| Compound | Case | Method | Remark | Result |
|---|---|---|---|---|
| P on Sc sites at the coincidence-matched interface of Si-terminated 3C-SiC(111) with Al3Sc(111) | one solute atom per 1.16 nm², matched at 4:13 surface cells, rotated by 13.9°, SiC strained by 4.1% and 4.1% | GGA-PBEsol | the same calculation in r2SCAN missed its lab check; an idealized interface, with no sites tried inside the SiC; the conductor would break within itself first | change in Griffith work of interfacial separation per solute atom (Rice-Wang, negative if embrittling), solute on the Al3Sc fracture surface 0.92 eV |
| ligand-exchange reaction Mo(C3H5)(C5H5)(CO)2 + Al(CH3)2Cl → MoCl(C5H5)(CO)2 + Al(CH2CHCH2)(CH3)2 in the gas phase | - | ωB97X-D3(BJ) | - | length of the newly formed Mo–Cl bond in the first product 2.31 Å; Mayer bond order between the newly bonded Mo and Cl atoms in the first product 0.99; Hirshfeld atomic charge of molybdenum in product 1 0.41 e; new Al–C bond length in the second product 2.00 Å; MBO of the newly formed Al–C bond in product 2 1.48; Hirshfeld charge at the Al center of the second product 0.49 e |
| a-HfO2 functionalized with OH at 6.7 groups/nm² | W atom (in Cl5W; bonded to 5 Cl, and to O of the surface) of reacted WCl6 (split into Cl5W (on Hf and O) and Cl (on Hf)), coverage 0.84 per nm² | r2SCAN ΔSCF on r2SCAN+rVV10 geometries | its lab check passed, but had no case like this; one small patch, and a learned potential made the glass; its calibration, in a metal, may not carry over; other products may be lower; less sure, as electrons probably drifted into a level that the hole pulls down; functionals disagree widely; less sure for a transition metal in a compound | W 4f7/2 core ionization energy (relative to the vacuum level of the surface with no adsorbate, calibrated using one experimental peak) 40.79 eV |
| (0001)-oriented α-Al2O3 with a hydroxylated surface (15.3 bridging OH sites/nm²) | band of the Hf-O stretch of O bonded to two Al and Hf (mixed with the Al-O stretch of O bonded to two Al and Hf; one mode per cell) at the reacting site before the step O-HfCl3* + H2O → O-HfCl2(OH)* + HCl (earlier: HfCl4 binds at O-H and loses Cl as HCl), 1.4 nm² cell | r2SCAN+rVV10 | such values missed their lab check in r2SCAN+rVV10 | vibrational frequency in the harmonic approximation 761 cm^-1; harmonic band position after H → D exchange 756 cm^-1 |